Calculated properties

Q: What does AM05 give for the (101) surface of Ta2Ru3Al [P4/mmm, tetragonal] (8.8 Å thin film) (remark: doubtful: it includes the strain energy of another functional's geometry)?
A: The surface energy is 3.39 J/m².

Q: What does DFT-PBEsol give for Hf3Zr5C4S2O2 [Pm, monoclinic]?
A: The formation energy is -1.64 eV per atom.

Q: What does DFT-r2SCAN give for mercury-site sodium in cinnabar mercury telluride (substitution level 1/12)?
A: The substitution energy is -0.75 eV.

Q: What does PET-MAD-S 1.6 (machine-learned potential) give for a neutral Cu vacancy (site 1 of 5) in Ti6Cu5Al [P4mm] (48-atom cell, from the pure elements)?
A: The formation energy is 1.07 eV.

Task: estimate the DFT-r2SCAN result for a neutral zirconium vacancy (12-fold site) in Zr6FeZn [C2/m, monoclinic] (32 atoms/cell).
Answer: density of states within about 0.4 eV of the Fermi level 1.015 states/eV per atom, spin polarisation near the Fermi level -3.76 %, net spin moment of the cell 4.442 μB and largest spin moment on one atom 2.200 μB

Q: What does OFR2 give for a neutral native barium interstitial in BaLa4 [I4/mmm, tetragonal] (25 atoms/cell)?
A: The density of states within about 0.4 eV of the Fermi level is 1.495 states/eV per atom.

Q: What does DFT-PBEsol give for the (100) surface of AlTiTaO6 [P42nm] (4.6 Å film)?
A: The surface energy is 1.06 J/m².

Task: estimate the vdW-DF-cx result for the (11-20) surface of La2IrAg [R-3m, rhombohedral] (4.2 Å thin film).
Answer: work function 2.59 eV

Task: estimate the DFT-r2SCAN result for the (11-20) surface of LaYZn2In2 [P-3m1, trigonal] (7.0 Å thin film).
Answer: work function 3.83 eV

Task: estimate the DFT-PBEsol result for Mg2Y3In [P-3m1, trigonal].
Answer: formation energy -0.29 eV per atom

Q: What does DFT-HSE06 give for the (11-20) surface of PtCu2Al2 [P3m1, trigonal] (8.1 Å thin film)?
A: The work function is 4.68 eV.

Q: What does optB88-vdW give for silver-site zinc in silver selenate [Fddd, orthorhombic] (substitution level 1/8)?
A: The computed widest gap near the Fermi level is 0.204 eV and the computed gap between filled and empty levels is 0.000 eV.

Task: estimate the N12 result for Fr3CuAg2Sb2 [C2/m, monoclinic].
Answer: bulk modulus 15 GPa

Q: What does PBE0 give for molybdenum-site tungsten (site 2 of 2) in Cu3Mo2O9 [P-1, triclinic] (substitution level 1/4)?
A: The computed widest gap near the Fermi level is 4.001 eV, the computed gap between filled and empty levels is 4.001 eV, the net spin moment of the cell is 5.996 μB and the largest spin moment on one atom is 0.747 μB.

Task: estimate the PBEsol+D3(BJ) result for the (001) surface of BaTeO4 [P21/c] (20.3 Å film).
Answer: ionization potential 5.18 eV

Q: What does DFT-PBEsol give for K2AsOF5 [I4mm]?
A: The volume is 15.6 Å³ per atom.

Q: What does mBEEF give for As substituting for O (next to 2 Mo and 1 Zn) in Zn2Mo3O8 [P63mc] (1 in 16)?
A: The computed gap between filled and empty levels is 0.000 eV.

Task: estimate the HISS result for the (001) surface of CaCO3-IIIb [P-1] (12.4 Å film).
Answer: computed band gap 7.00 eV

Task: estimate the PET-OMat-S (machine-learned potential) result for a neutral Al-on-Cd antisite in CdAl2Te4 [P-42m] (28-atom cell, from the pure elements).
Answer: formation energy 0.44 eV

Q: What does DFT-HSE06 give for tantalum-site titanium (next to 8 Mo and 6 Ta) in Ta3Mo5 [I4mm, tetragonal] (substitution level 1/12)?
A: The density of states within about 0.4 eV of the Fermi level is 0.472 states/eV per atom.

Task: estimate the DFT-r2SCAN result for a neutral gallium vacancy (site 4 of 5) in Ga5Al3As8 [P1, triclinic] (32 atoms/cell) (remark: doubtful).
Answer: computed widest gap near the Fermi level 0.981 eV

Task: estimate the DFT-r2SCAN result for a neutral Ba vacancy in CsBa2Nb3O10 [P4/mmm] (32-atom cell).
Answer: mean outward shift of the defect site's first shell of neighbours -0.009 Å and largest shift of a host atom 0.177 Å

Q: What does DFT-HSE06 give for the (11-20) surface of Ca5Mg [P-6m2, hexagonal] (5.7 Å thin film) (remark: doubtful: it includes the strain energy of another functional's geometry)?
A: The surface energy is 0.49 J/m².

Task: estimate the SevenNet-0 (machine-learned potential) result for NaScBi2O6 [R3].
Answer: bulk modulus 85 GPa

Task: estimate the DFT-HSE06 result for the (110) surface of YPdAuIn [F-43m, cubic] (4.8 Å thin film).
Answer: work function 3.53 eV

Q: What does DFT-r2SCAN give for a neutral Ca interstitial in CaCuSn [P31m] (27-atom cell)?
A: The density of states within about 0.4 eV of the Fermi level is 0.416 states/eV per atom.

Task: estimate the DFT-r2SCAN result for Ti4WGe3 [I4/mcm].
Answer: lattice constant a 9.915 Å, lattice constant c 5.110 Å, density 7.844 g/cm³, mean distance to the nearest neighbour 2.611 Å and shortest distance between two atoms 2.555 Å

Q: What does r2SCAN+SOC give for the (101) surface of Sr2Sb2Te [I4/mmm, tetragonal] (12.5 Å thin film) (remark: doubtful: the gap is so narrow that the bands may be crossed or inverted)?
A: The computed smallest direct gap is 0.094 eV.

Task: estimate the DFT (LDA) result for the (010) surface of Zr2CoGa [P21/m, monoclinic] (5.6 Å thin film) (remark: doubtful: it includes the strain energy of another functional's geometry).
Answer: surface energy 2.24 J/m²

Task: estimate the DFT-r2SCAN result for In3Ga3P2As4 [Pm].
Answer: density 5.147 g/cm³, mean distance to the nearest neighbour 2.469 Å, lattice constant a 7.151 Å, lattice constant b 4.094 Å, lattice constant c 10.09 Å and β of the conventional cell 90.37 °

Q: What does DFT-r2SCAN give for Ag substituting for Pd (next to 4 Al and 8 Pd) in TaPd6Al [P4/mmm] (1 in 24)?
A: The substitution energy is 0.95 eV.

Q: What does DFT (LDA) give for Fe substituting for Ir in Nb2Ir2GaBi [Fdd2] (1 in 8) (remark: doubtful: it includes the strain energy of another functional's geometry)?
A: The substitution energy is 1.17 eV.